Calculated properties

Q: What does DFT (r2SCAN) give for TiV2Ga [Ama2]?
A: The V/N is 14.8 Å³ per atom.

Task: estimate the DFT (r2SCAN) result for Sc4Ga2S [C2/m].
Answer: V/N 19.9 Å³ per atom